First-principles data

[DD-RSH-CAM] HfZrO4 (No. 4), interstitial gold atom (Au_i), ordered alloy (remark: a lower state may be missing; the carriers may be the host's own; a further charge may be stable; this method missed its lab check): lowest stable charge = -1 e
[HSE] Si2CN4 (Aea2), Re on Si's site (remark: the carriers may be the host's own; a charge may not be stable): lowest stable charge = -3 e
[DD-RSH-CAM] Ga7AlAs8 (F-43m), Rh on Al's site, an ordered alloy (remark: a charge may not be stable): lowest stable charge = -2 e